Simulation summary

With MACE-MPA-0 (machine-learned potential), we obtain for CuHf6Te2 [P-62m, no. 189] a bulk modulus K of 121 GPa.
With PBEsol, we obtain for Co2IrTi3 [P4/mmm, no. 123] a bulk modulus K of 199 GPa.
Calculations on ordered Ba0.5Sr0.5Tl2O2 [P2/m, no. 10] with r²SCAN+D3(BJ) yield a bulk modulus K of 38 GPa.
With PBEsol, we obtain for AuLaYZn [P4mm, no. 99] a bulk modulus K of 70 GPa.
Calculations on CoFe4Ni3Pt4 [Imm2, no. 44] with MACE-MPA-0 (machine-learned potential) yield a bulk modulus K of 211 GPa.
Calculations on AgGeSc [P-6m2, no. 187] with PBEsol yield a bulk modulus K of 99 GPa.
With MACE-MPA-0+D3(BJ) (machine-learned potential), we obtain for AsCaLi [P4/nmm, no. 129] a bulk modulus K of 49 GPa.
Calculations on CuNi4 [I4/mmm, no. 139] with EAM (force field) yield a bulk modulus K of 167 GPa.
With SevenNet-0 (machine-learned potential), we obtain for GaOZr3 [Cmcm, no. 63] a bulk modulus K of 145 GPa.
Calculations on Ba2Hf2O8Zr [C2/m, no. 12] with MACE-MPA-0 (machine-learned potential) yield a bulk modulus K of 99 GPa.
With PET-OMAD-S (machine-learned potential), we obtain for AuBiCs3Rb2Sb [R3m, no. 160] a bulk modulus K of 14 GPa.
With SevenNet-0 (machine-learned potential), we obtain for KLiTe2Zn [C2/m, no. 12] a bulk modulus K of 20 GPa.
With Stillinger-Weber (force field), we obtain for ordered Cd0.2Hg0.4Zn0.4Te [C2, no. 5] a bulk modulus K of 47 GPa.
Calculations on SiGe3C4 [Amm2] with GFN1-xTB (tight binding) yield a bulk modulus K of 164 GPa.
Calculations on ordered Co2HfSi0.5Ge1.5 [Amm2, no. 38] with SevenNet-l3i5 (machine-learned potential) yield a bulk modulus K of 165 GPa.
Calculations on perovskite O3RuY with MACE-MPA-0 (machine-learned potential) yield a bulk modulus K of 191 GPa.